Calculated properties

compound & space group & method & density [g/cc] & energy above the lowest-energy combination of other phases [meV atom⁻¹] & cohesive energy [eV/atom] & DOS(E$_{F}$) [per eV per atom] \\
\hline
Ta7Co6 & R-3m & DFT (r2SCAN) & 14.62 & 51 & 6.62 & 0.95 \\